Calculations on the reaction HfCl3Br(g) + e⁻ → HfCl3⁺(g) + Br(g) + 2e⁻ with ωB97M-V//ωB97X-D3(BJ) (remark: not checked against measurements) yield a 0 K thermochemical limit for the reaction of 12.23 eV. Calculations on the gas-phase dissociative ionization e⁻ + SnH2(PMe3) → SnH2 + PMe3⁺ + 2 e⁻ with B2GP-PLYP-D3(BJ)//ωB97X-D3(BJ) (remark: not checked against measurements) yield a 0 K thermochemical limit for the reaction of 8.95 eV. With r2SCAN-D4//ωB97X-D3(BJ), we obtain for dissociative ionization of gaseous CH2BrI into CH2Br + I⁺ + 2 e⁻ by electron impact a 0 K thermochemical limit for the reaction of 12.36 eV. Calculations on the gas-phase dissociative ionization e⁻ + Ir(C5Me5)(CO)2 → Ir(CO)2 + C5Me5⁺ + 2 e⁻ with B2GP-PLYP-D3(BJ)//ωB97X-D3(BJ) (remark: not checked against measurements) yield a 0 K thermochemical limit for the reaction of 11.29 eV. With r2SCAN-D4//ωB97X-D3(BJ), we obtain for the gas-phase dissociative electron attachment e⁻ + VCp → V + Cp⁻ (remark: not checked against measurements; a ground state's spin is unsure) a 0 K thermochemical limit for the reaction of 2.32 eV. With r2SCAN-D4//ωB97X-D3(BJ), we obtain for the Rh(CO)⁺ + SiH3⁻ channel in the electron-impact ion-pair dissociation of gas-phase Rh(SiH3)(CO) (remark: not checked against measurements) a 0 K thermochemical limit for the reaction of 9.65 eV. With r2SCAN-D4//ωB97X-D3(BJ), we obtain for the gas-phase ion-pair formation e⁻ + As(NMe2)3 → As(NMe2)2⁺ + NMe2⁻ + e⁻ (remark: not checked against measurements) a 0 K thermochemical limit for the reaction of 7.56 eV. With PBE0-D3(BJ)//ωB97X-D3(BJ), we obtain for dissociative ionization of gaseous ReO2Cl3 into ReO2Cl2 + Cl⁺ + 2 e⁻ by electron impact (remark: not checked against measurements) a 0 K thermochemical limit for the reaction of 14.94 eV. With CCSD(T)//ωB97X-D3(BJ), we obtain for the gas-phase ion-pair formation e⁻ + Se(SiMe3) → Se⁻ + SiMe3⁺ + e⁻ (remark: not checked against measurements) a 0 K thermochemical limit for the reaction of 7.69 eV. Calculations on dissociative ionization of gaseous WHF4 into WHF3 + F⁺ + 2 e⁻ by electron impact with CCSD(T)//ωB97X-D3(BJ) (remark: not checked against measurements) yield a 0 K thermochemical limit for the reaction of 22.21 eV. With r2SCAN-D4//ωB97X-D3(BJ), we obtain for dissociative electron ionisation of an isolated SiCl(OH)3 molecule into SiCl(OH)2⁺, neutral OH and 2 outgoing electrons (remark: not checked against measurements) a 0 K thermochemical limit for the reaction of 12.78 eV. With r2SCAN-D4//ωB97X-D3(BJ), we obtain for the gas-phase dissociative ionization e⁻ + Nb(NtBu)(NEt2)2 → Nb(NEt2)2 + NtBu⁺ (rearranged) + 2 e⁻ (remark: not checked against measurements) a 0 K thermochemical limit for the reaction of 11.09 eV. Calculations on the gas-phase dissociative ionization e⁻ + CF2CFCF2 → CF2=C=CF2⁺ + F + 2 e⁻ (parent molecule: pentafluoroallyl radical) with ωB97M-V//ωB97X-D3(BJ) (remark: not checked against measurements) yield a 0 K thermochemical limit for the reaction of 12.82 eV. Calculations on the gas-phase dissociative electron attachment e⁻ + GeH2(NMe2)2 → GeH(NMe2)2⁻ + H with r2SCAN-D4//ωB97X-D3(BJ) (remark: not checked against measurements) yield a 0 K thermochemical limit for the reaction of 1.68 eV. With r2SCAN-D4//ωB97X-D3(BJ), we obtain for the gas-phase ion-pair formation e⁻ + HfF(NMe2) → Hf(NMe2)⁺ + F⁻ + e⁻ (remark: not checked against measurements) a 0 K thermochemical limit for the reaction of 9.32 eV. With B2GP-PLYP-D3(BJ)//ωB97X-D3(BJ), we obtain for the gas-phase dissociative ionization e⁻ + TaF5(OMe2) → TaF5 + Me2O⁺ + 2 e⁻ (remark: not checked against measurements) a 0 K thermochemical limit for the reaction of 11.01 eV.